* adsorbate-free Ru (0001) facet, surface Ru atom (bonded to 9 Ru, and to O of the adsorbate; level with the adsorbate-free surface's top heavy atom) beside intact adsorbed EtOH, at a coverage of 0.99/nm²: PBEsol ΔSCF on r²SCAN+rVV10 geometries BE(Ru 3d5/2) relative to the Fermi edge with single-line experimental calibration 279.86 eV, ΔEB(Ru 3d5/2) relative to the substrate line -0.14 eV